Computed values

formula	space group	theory	result
MgZn7Se2Te6	P1	HISS	theoretical max. energy gap near EF 2.415 eV; theoretical E_gap (HOMO-LUMO) 2.415 eV
Y6SiTe3S2	C2/m	PET-OMat-S (machine-learned potential)	B0 67 GPa
CaLaZn	I4mm	HSE	near-Fermi-level density of states (DOS, window half-width ≈ 0.2 eV) 0.787 states/eV per atom; mean magnitude of the group velocity on the Fermi surface 3.175 10⁵ m/s
Co5PdNi6	Cmmm	PET-OMat-S (machine-learned potential)	formation energy from the elements 0.01 eV atom⁻¹